First-principles data

As substituting for Si at the coincidence interface of C54 TiSi2(001) with N-terminated wurtzite AlN(000-1), on Si site 2.9 Å from the interface plane, solute coverage 1 atom/0.79 nm², coincidence of 4:9 surface cells, twist angle 0.1°, in-plane strain in AlN of 2.5% and 1.9%, axes ordered a < b < c; DFT (r2SCAN) (remark: not checked against measurements; an idealized interface, with no sites tried inside the AlN); segregation energy relative to a substitutional site in bulk TiSi2 (negative = favorable segregation) -0.13 eV
Zn_Ti at the (131) twin boundary in C54 TiSi2, Ti replaced by the solute 0.4 Å from the plane of the boundary, one solute every 0.73 nm², axes a, b, c in order of increasing length; DFT (r2SCAN) (remark: not checked against measurements); segregation energy relative to a substitutional site in bulk TiSi2 (negative = favorable segregation) -0.15 eV